DFT results

crystal & functional & density ρ [g/cm^3] & energy above the convex hull of competing phases [meV atom⁻¹] & measured \\
\hline
NiAs-type MgTe & GGA-PBEsol & 4.89 & -412 & MgTe (wurtzite, P63mc): density = 3.85 g/cm³ \\